[HISS] missing O atom near the interface of amorphous Al₂O₃ with amorphous InGaZnO₄, site in the amorphous Al₂O₃ film, 5.1 Å off interface 2, CN = 3 (Al) (remark: one site in one model; shallow levels aren't counted; includes a wider rearrangement of the stack; a lower structure may be missing): stable charge state across the a-InGaZnO₄ band gap = 2 e
[TASK] missing O atom near the interface of amorphous HfO₂ with amorphous InGaZnO₄, site in the amorphous HfO₂ film, 3.7 Å off interface 1, CN = 4 (Hf) (remark: one site in one model; shallow levels aren't counted; a lower structure may be missing): stable charge state across the a-InGaZnO₄ band gap = 2 e